DFT results

- 1T-TiTe2 (P-3m1): r²SCAN+rVV10 S11 + S12 at 0 K 11.5 1/TPa, s13(0 K) -5.57 1/TPa, s33(0 K) 36.0 1/TPa
- LuVO₃ perovskite: r²SCAN+U s11(0 K) 3.96 1/TPa, s22(0 K) 4.39 1/TPa, s33(0 K) 4.42 1/TPa, s12(0 K) -1.36 1/TPa, s13(0 K) -1.45 1/TPa, s23(0 K) -1.03 1/TPa
- SrBi₂O₆ (#162): r²SCAN S11 + S12 at 0 K 4.62 1/TPa, s13(0 K) -2.66 1/TPa, s33(0 K) 15.4 1/TPa
- Nb5N6 (P63/mcm): r²SCAN S11 + S12 at 0 K 1.70 1/TPa, s13(0 K) -0.50 1/TPa, s33(0 K) 2.16 1/TPa
- V₂P (divanadium phosphide) (#62): r²SCAN s11(0 K) 4.41 1/TPa, s22(0 K) 4.78 1/TPa, s33(0 K) 3.22 1/TPa, s12(0 K) -2.04 1/TPa, s13(0 K) -0.88 1/TPa, s23(0 K) -0.94 1/TPa
- CdI2-type hafnium diselenide: r²SCAN+rVV10 S11 + S12 at 0 K 6.82 1/TPa, s13(0 K) -1.57 1/TPa, s33(0 K) 28.6 1/TPa
- 4H-silver: r²SCAN S11 + S12 at 0 K 5.66 1/TPa, s13(0 K) -2.38 1/TPa, s33(0 K) 8.17 1/TPa
- ilmenite-type zinc metagermanate: r²SCAN S11 + S12 at 0 K 2.14 1/TPa, s13(0 K) -0.77 1/TPa, s33(0 K) 4.21 1/TPa
- SrAg₂Ge₂ (#139): r²SCAN S11 + S12 at 0 K 10.0 1/TPa, s13(0 K) -4.42 1/TPa, s33(0 K) 12.5 1/TPa
- scheelite-type BaMoO4 (I41/a): r²SCAN S11 + S12 at 0 K 9.55 1/TPa, s13(0 K) -4.95 1/TPa, s33(0 K) 16.9 1/TPa
- alpha-quartz-type gallium arsenate (#152): r²SCAN S11 + S12 at 0 K 15.4 1/TPa, s13(0 K) -3.75 1/TPa, s33(0 K) 12.2 1/TPa
- 2H-YCuO2 (P63/mmc): r²SCAN S11 + S12 at 0 K 5.07 1/TPa, s13(0 K) -1.63 1/TPa, s33(0 K) 4.57 1/TPa
- BaZn2Sn2 (P4/nmm): r²SCAN S11 + S12 at 0 K 12.6 1/TPa, s13(0 K) -5.57 1/TPa, s33(0 K) 17.2 1/TPa
- Ti₅Ge₃ (#193): r²SCAN S11 + S12 at 0 K 2.75 1/TPa, s13(0 K) -0.52 1/TPa, s33(0 K) 3.95 1/TPa
- BaCu3O4 (Cmmm): r²SCAN s11(0 K) 4.24 1/TPa, s22(0 K) 4.25 1/TPa, s33(0 K) 15.9 1/TPa, s12(0 K) -1.45 1/TPa, s13(0 K) -1.33 1/TPa, s23(0 K) -1.42 1/TPa
- CdZnS₂ (#26): r²SCAN s11(0 K) 14.8 1/TPa, s22(0 K) 14.4 1/TPa, s33(0 K) 10.9 1/TPa, s12(0 K) -6.22 1/TPa, s13(0 K) -2.85 1/TPa, s23(0 K) -3.52 1/TPa
- tetragonal WSi2 (I4/mmm): r²SCAN S11 + S12 at 0 K 1.90 1/TPa, s13(0 K) -0.32 1/TPa, s33(0 K) 1.86 1/TPa
- Zn₃V₂O₈ (zinc orthovanadate) (#64): r²SCAN s11(0 K) 8.41 1/TPa, s22(0 K) 6.52 1/TPa, s33(0 K) 9.15 1/TPa, s12(0 K) -0.67 1/TPa, s13(0 K) -4.15 1/TPa, s23(0 K) -3.28 1/TPa
- HoPtSn (#189): r²SCAN S11 + S12 at 0 K 5.50 1/TPa, s13(0 K) -3.01 1/TPa, s33(0 K) 9.30 1/TPa
- Mg₃Nb₆O₁₁ (#164): r²SCAN S11 + S12 at 0 K 2.64 1/TPa, s13(0 K) -0.95 1/TPa, s33(0 K) 3.70 1/TPa
- HfGeO₄ (hafnium germanate) (#88): r²SCAN S11 + S12 at 0 K 2.02 1/TPa, s13(0 K) -0.86 1/TPa, s33(0 K) 3.75 1/TPa
- 3R-tungsten disulfide: r²SCAN+rVV10 S11 + S12 at 0 K 3.26 1/TPa, s13(0 K) -0.92 1/TPa, s33(0 K) 23.9 1/TPa
- La₄MnOSe₆ (#186): r²SCAN S11 + S12 at 0 K 7.83 1/TPa, s13(0 K) -2.86 1/TPa, s33(0 K) 10.8 1/TPa
- YAB (YAB) (#155): r²SCAN S11 + S12 at 0 K 1.83 1/TPa, s13(0 K) -0.64 1/TPa, s33(0 K) 4.18 1/TPa